First-principles data

Compound & Symmetry & Functional & Remark & Result \\
\hline
ordered K$_{0.625}$Na$_{0.375}$Ta$_{0.375}$Nb$_{0.625}$O$_3$ & P1, triclinic & DD-r²SCANH with spin-orbit coupling & - & theoretical bandgap 4.24 eV \\
cubic ZnSe(110) on tetragonal SrZnF$_4$(001), coincidence cell 2 & - & r²SCAN+rVV10 & - & work of separation W$_{sep}$ 0.567 J m-2; minimum interfacial distance 2.06 angstrom; interface dipole (ID) 0.130 eV \\
amorphous SiO$_2$/HfO$_2$ gate stack with 75% Nb–25% Ce oxide dipole layer & - & DFT (r2SCAN) & a learned potential made the glass & threshold-voltage change (ΔV$_{TH}$) -0.355 V; increase in stack thickness 3.24 angstrom; energy difference ΔE per cation relative to the parent oxide crystal 0.118 eV \\
film of trigonal ZrS$_2$(0001) on TiO$_2$(101) [I4$_1$/amd] & - & r²SCAN+rVV10 with HSE06 band edges & - & valence band lineup (ZrS$_2$ measured from TiO$_2$) 1.60 eV; conduction band lineup (ZrS$_2$ measured from TiO$_2$) -0.317 eV \\
film of tetragonal BaSe$_3$(100) on cubic SrS(100) & - & r²SCAN+rVV10 with HSE06 band edges & - & valence band lineup (BaSe$_3$ measured from SrS) 0.00288 eV; conduction band lineup (BaSe$_3$ measured from SrS) -1.56 eV \\
Ir(001) on TiO2(101) (rutile structure) & - & r²SCAN+rVV10 & this method failed a lab check: a work of adhesion's change between two substrates & work of separation W$_{sep}$ 2.13 J m-2; W$_{adh}$ (upper limit 2 × metal surface energy) 2.13 J m-2; Young–Dupré contact angle 114 deg \\
monolayer BiOCl stacked on monolayer ZnPS$_3$ & - & r²SCAN+rVV10 with HSE06 band edges & this method failed a lab check: barrier for holes & valence band lineup (ZnPS$_3$ measured from BiOCl) 1.42 eV \\
Pnma PbBi2S4(100) on P63mc CdS(0001)A & - & r²SCAN+rVV10 & - & work of separation W$_{sep}$ 0.593 J m-2; minimum interfacial distance 2.70 angstrom; interface dipole (ID) -0.288 eV \\